Computed values

When tetragonal IrRh2Nb (space group P4/mmm) is calculated with r2SCAN meta-GGA, the bulk modulus is 295 GPa.
When Ca2Mg3Rh2 (space group C2/m) is calculated with r2SCAN meta-GGA, the bulk modulus is 55 GPa.
When cubic Tl3Dy (space group Pm-3m) is calculated with r2SCAN meta-GGA, the bulk modulus is 56 GPa.
When CaPt2GeSi (space group P4/nmm) is calculated with r2SCAN meta-GGA, the bulk modulus is 129 GPa.